Calculated properties

Au4Ga3Sn3 [P3m1]
functional: v2-sregTM
remark: doubtful
electronic DOS in a window of about ±0.4 eV centered on the Fermi energy: 0.356 states/eV per atom

SnCuAg [F-43m]
functional: PET-MAD-S 1.6 (machine-learned potential)
E_form: 0.10 eV per atom

OsKOBr₄, Ba-on-K substitution in a sheet, 1 out of 4
functional: r²SCAN
electronic DOS in a window of about ±0.4 eV centered on the Fermi energy: 0.541 states/eV per atom
spin polarization P close to the Fermi level: -6.79 %
largest on-site spin moment: 0.128 μ_B

kesterite ZnCu₂GeTe₄, Ir-on-Cu substitution (site 2 of 2), 1 out of 8
functional: HSE06
remark: doubtful: a missing or small moment may come from starting with too little spin, or none
substitution energy E_sub: 2.04 eV

In₄NP₂As [Cm]
functional: PBEsol
bulk elastic modulus: 72 GPa

RuKO₃ [P2₁/c]
functional: MACE-MPA-0 (machine-learned potential)
G_H: 8.49 GPa
Young's modulus E in the Hill approximation: 22.40 GPa
Poisson's ratio (Voigt–Reuss–Hill average): 0.319
speed of sound (longitudinal, polycrystalline): 3.208 km s⁻¹
transverse wave speed c_T in a polycrystalline solid: 1.654 km s⁻¹
Debye temperature Θ_D from the average sound velocity: 202.7 K

Nb₃Ta₅C₄ [Cm], neutral C vacancy defect (next to 3 Nb and 3 Ta), supercell size: 36 atoms
functional: HISS
electronic DOS in a window of about ±0.4 eV centered on the Fermi energy: 0.261 states/eV per atom

PdScY [P-62m], (10-10) surface plane, 6.1 Å thick
functional: HSE06
remark: doubtful: it includes the strain energy of another functional's geometry
surface formation energy: 1.26 J/m^2

SnGe₃RuP₄ [P1]
functional: HSE06
E_form: -0.25 eV per atom

ZrCr2Al4 [I4/mmm]
functional: HSE06
electronic DOS in a window of about ±0.2 eV centered on the Fermi energy: 0.361 states/eV per atom

GaRuMg₂ [P6₃/mmc], Ag-on-Ru substitution, 1 out of 8
functional: PBEsol
remark: doubtful
substitution energy E_sub: -0.04 eV

Ga₈P₇As [P1], neutral Ga vacancy defect (site 2 of 8), supercell size: 32 atoms
functional: RS-DDH
remark: doubtful
total magnetization of the cell: 0.500 μ_B
largest on-site spin moment: 0.225 μ_B

Hf2Pd9Bi [P4/mmm], neutral Pd vacancy (site 4 of 4), 24-atom cell
functional: vdW-DF2
electronic DOS in a window of about ±0.4 eV centered on the Fermi energy: 0.355 states/eV per atom

Sn₄S₃SeTe₄ [Cm], neutral Se vacancy defect, 48-atom cell, chemical potentials of the pure elements
functional: r²SCAN
remark: doubtful
defect formation enthalpy ΔH_f: 0.90 eV

AlGaAs₂ [P1]
functional: PBEsol
a-axis length: 4.013 Å
cell parameter along the b axis: 6.952 Å
cell parameter along the c axis: 10.60 Å

Cs2Tl3Cl5 [C2/m], (100) surface, 6.7 Å film
functional: HSE06
ionization potential (IP): 5.92 eV